Simulation summary

According to r2SCAN+D4, Zn substituting for Li in LiAuS [Fddd] (1 in 8) has an energy of substitution of 3.00 eV.

According to MACE-MPA-0 (machine-learned potential), a P-on-Se substitution in beta-AuSe (1 out of 18) (remark: doubtful: it includes the strain energy of another functional's geometry) has an energy of substitution of 1.02 eV.

At the r2SCAN+SOC level, a Mo-on-Nb substitution in rhombohedral Al2NbRu4Ti [R-3m, no. 166] (1 out of 4) shows an energy of substitution of 0.70 eV.

According to WC, F substituting for C in C [Fd-3m] (1 in 32) has an energy of substitution of 6.88 eV.